1. oxygen vacancy near the a-Al₂O₃/a-InGaZn₄O₇ interface, 2.6 Å into the amorphous InGaZn4O7 from interface 2, total charge 0, reaction: the O vacancy + H2 → 2 H on its cations: RPBE + transition-state theory with a kT/h prefactor (remark: one path at one site in one model; not checked against measurements) log10(k_rev/s⁻¹) with zero-point energy correction at 125 °C -0.1, log10(k_rev/s⁻¹) with zero-point energy correction at 400 °C 5.4
2. hexagonal wurtzite Al₀.₆₇Sc₀.₃₃N having Ca on 6.25% of its cation sites and compensating vacancies on 2.08% of its N sites, stress-free, one quasi-random Al29Sc16Ca3N47 cell: r2SCAN+rVV10 mean Born effective charge of aluminum at right angles to the c axis 2.63 e, mean transverse (Born) effective charge Z*_T of Al for displacement and polarization along c 2.75 e, mean Born effective charge of scandium at right angles to the c axis 2.97 e, mean transverse (Born) effective charge Z*_T of Sc for displacement and polarization along c 3.21 e, mean Born effective charge of calcium at right angles to the c axis 2.27 e, mean transverse (Born) effective charge Z*_T of Ca for displacement and polarization along c 2.26 e
3. bixbyite In2O3 (space group Ia-3), Si on In's site next to interstitial H, charge +2, C1 symmetry, atom: the defect's H, with 1 O as neighbours: DFT-r2SCAN H···O distance to the nearest acceptor that the O–H bond points toward 1.76 Å, O···O distance to the nearest acceptor that the O–H bond points toward 2.53 Å, donor–hydrogen–acceptor angle for O–H and the nearest acceptor it faces (O) 133 deg
4. dissociation of adsorbed Al(CH₃)Cl₂ into Al(CH₃)Cl* and Cl* on Al-terminated Al₃Ti(110): rev-vdW-DF2 r(Al···Cl) of the scissile bond in the transition structure 3.28 Å, imaginary frequency of the transition state (magnitude, rigid slab) 65 1/cm, net Bader charge on the adsorbate in the activated complex -1.30 e, zero-point energy correction to the forward activation energy -0.01 eV